clean Pt(111), surface Pt atom (bonded to 9 Pt, and to Cl of the adsorbate; 0.1 Å above the adsorbate-free surface's top heavy atom) beside intact adsorbed MoO2Cl2, coverage = 0.94/nm2 | PBEsol ΔSCF on r²SCAN+rVV10 geometries (remark: its lab check passed, but had no case like this; partly dissociated, with a bond stretched by over 18%) | Pt 4f7/2 BE (vs. E_F, one-point calibration to experiment): 71.22 eV | E_B(Pt 4f7/2) − E_B(substrate Pt 4f7/2): 0.16 eV